Computed values

| Crystal | Symmetry | Theory | Result | experimental value |
|---|---|---|---|---|
| 3R-copper indium oxide | - | r2SCAN | theoretical density 6.39 g/cm3; energy relative to competing phases 21 meV atom⁻¹; crystal binding energy relative to isolated atoms 4.32 eV/atom | - |
| VTi₂NaO₆ | No. 63 | r²SCAN+rVV10 | K0 83 GPa | - |
| Sn₂NaBS₆ | No. 122 | r2SCAN | enthalpy of formation -0.57 eV/atom | - |
| K3UO2F5 | I41/a | r2SCAN | theoretical density 4.26 g/cm3; energy relative to competing phases -11 meV atom⁻¹; crystal binding energy relative to isolated atoms 4.96 eV/atom | density 4.263 g/cm³ (tetragonal, single crystal, given as specific gravity) |